DFT results

When interstitial H in amorphous In-Ge oxide (In:Ge = 5:1) (mean over samples, Fermi level at the conduction band minimum, against ½H2) is calculated with HSE (remark: a learned potential made the glass; the activation energy is too high, to judge by measurements on In-Ga-Zn oxides), the E_form,min + E_mig (long-range), charge +1 is -0.22 eV. We ran DD-PBE0 on interstitial H in amorphous In-Zn oxide (In:Zn = 1:3) (153-atom sample no. 7, Fermi level at the conduction band minimum, against ½H2) (remark: a learned potential made the glass; the activation energy is too high, to judge by measurements) and found that its E_form,min + E_mig (long-range), charge +1 is 0.19 eV. When amorphous indium gallium magnesium oxide (In:Ga:Mg = 1:1:1 in atomic ratio) with interstitial hydrogen (154-atom sample no. 3, Fermi level at the conduction band minimum, against ½H2) is calculated with r²SCAN (remark: a learned potential made the glass; the activation energy is too high, to judge by measurements on In-Ga-Zn oxides), the E_form,min + E_mig (long-range), charge +1 is 0.71 eV.